DFT results

HLE16 gives a gold-for-germanium substitution (6-fold site) in post-titanite CaGe2O5 (1 in 8) a net μ_spin per cell of 0.999 μB and a largest atomic spin magnetic moment of 0.415 μB.
DFT (PBEsol) gives a vanadium-for-uranium substitution in caesium uranate (Cs2UO4) (space group I4/mmm) (1 in 5) an energy of substitution of 5.17 eV.
DFT (PBEsol) gives a Ga2IrCr(110) slab (space group Fm-3m) (8.5 Å film) a magnetic moment of 0.82 μB/atom.
DFT (r2SCAN) gives a neutral missing germanium atom (site 2 of 3) in ordered Si0.5Ge0.5 (space group P-6m2) (36-atom cell) (remark: doubtful: the moment doesn't fit the electron count, so bands are partly filled on this k-mesh) a calculated highest occupied to lowest unoccupied eigenvalue gap of 0.000 eV.
DFT (PBEsol) predicts that a Zn2AuMg3(110) slab (space group P4/mmm) (4.7 Å film) (remark: doubtful: the cells may differ in a second way, such as a distortion that only some of them made, so their differences needn't come from the stated change) has a WF of 3.82 eV.
HSEsol predicts that SrY4Se5 (space group C2/m) has an electronic DOS in a window of about ±0.2 eV centered on the Fermi energy of 0.338 states/eV per atom.
DFT (r2SCAN) predicts that a neutral missing rhodium atom (site 1 of 5) in Rh12Zr3Sc (space group P4/mmm) (32-atom cell) has an electronic DOS in a window of about ±0.4 eV centered on the Fermi energy of 0.857 states/eV per atom.
DFT (PBEsol) predicts that a neutral In-on-Nb antisite in Nb2In (space group I4/mmm) (27-atom cell) has an electronic DOS in a window of about ±0.4 eV centered on the Fermi energy of 0.819 states/eV per atom.